[PBE+U] monoclinic Eu2O4Si: net magnetic moment μ = 2.00 μB/atom; vs experiment: Eu2O4Si (orthorhombic, Pnma): saturation moment per atom = 1.86 μB (single crystal, 0 K)
[DFT (PBE)] MnNbP (space group Pnma), under uniaxial strain of -3% in the [010] direction, other dimensions fixed: net magnetic moment μ = 0.36 μB/atom
[DFT (PBEsol)] CoRh (space group P-6m2), +1% (0001) biaxial strain: net magnetic moment μ = 1.25 μB/atom
[DFT-LDA] CoCu2Ni (space group P3m1), -2% (0001) biaxial strain: net magnetic moment μ = 0.54 μB/atom
[DFT (PBE)] Fe2O4Si (space group I-42m), lattice parameters set to Cu2SiO4 values: net magnetic moment μ = 1.14 μB/atom
[DFT (PBEsol)] HgIMnP (space group P3m1): net magnetic moment μ = 0.75 μB/atom
[DFT (PBEsol)] TiCo2Ni (space group P4/mmm): net magnetic moment μ = 0.41 μB/atom
[TPSS] Cu2FeSb2W (space group P4mm): net magnetic moment μ = 0.00 μB/atom